Computed values

Ca<sub>3</sub>AsCl<sub>3</sub> (space group Pm-3m), point defect S<sub>Cl</sub>, 1 in every 12 substituted by PBEsol → substitution energy 2.11 eV
Sn<sub>2</sub>CSi (space group P-4m2), point defect Ga<sub>Sn</sub>, 1 in every 16 substituted by PET-MAD-S 1.6 (machine-learned potential) → substitution energy -0.42 eV